When the etch step (*Ge)2(*GeH)GeF + HF(g) → (*Ge)2GeF2 + *GeH2 (HF breaking the Ge-Ge dimer bond) on germanium (100) surface in the 2×1 reconstruction with one hydrogen atom at each end of every dimer (supercell cross-section 1.28 nm²) is calculated with r2SCAN+rVV10, the newly formed Ge–F bond distance in the product state is 1.75 Å and the newly formed Ge–H bond distance in the product state is 1.53 Å.

We ran r2SCAN+rVV10 on the etch step (*Ge)2GeF2 + F2(g) → (*Ge)GeF3 + *GeF (F2 breaking the Ge-Ge back bond; once the site has reacted with 1 F2) on Si0.5Ge0.5(100)-2×1 capped with one F per dimer atom (1.22 nm^2 surface supercell) (remark: one random arrangement of the alloy) and found that its length of the new Ge-F bond in the product (shorter of two) is 1.77 Å and its length of the new Ge-F bond in the product (longer of two) is 1.84 Å.

When the etch step F(g) → F (on the site's own Ge), with the surface's Si-Si and Ge-F parted (the first reaction of F• near the Ge-Si back bond of (*Si)GeF3; once the site has reacted with 2 F2; Ge in place of the reacting Si atom) on silicon (100)-(2×1) with a single fluorine on each dimer atom (1.18 nm^2 surface supercell) is calculated with r2SCAN+rVV10, the d(Ge–F) of the new bond in the product is 1.70 Å.